| compound | space group | case | functional | result |
|---|---|---|---|---|
| Y3MnAl3Ge2 | P-62m, hexagonal | - | DFT-PBEsol | VRH shear modulus G 70.21 GPa; VRH Young's modulus 168.6 GPa; C11 163.9 GPa; C12 40.99 GPa; C13 65.71 GPa; C33 176.2 GPa |
| Ga3Al3P4As2 | Pm, monoclinic | neutral Al interstitial, 24-atom cell | MS1 | calculated widest gap in the density of states around EF 0.760 eV; calculated highest occupied to lowest unoccupied eigenvalue gap 0.000 eV |
| HfFe2Ge | Fm-3m, cubic | - | MACE-MPA-0 (machine-learned potential) | formation energy per atom -0.33 eV per atom |
| Bi4S5Se | C2/m | (010) surface, 4.0 Å film | DFT (LDA) | CBM depth below vacuum 4.43 eV |